Calculated properties

1. Mg6IrPd2 in P-3m1: SevenNet-l3i5 (machine-learned potential) volume per atom 17.5 Å³/atom
2. Ga2AsSb in P21: DFT-r2SCAN volume per atom 21.0 Å³/atom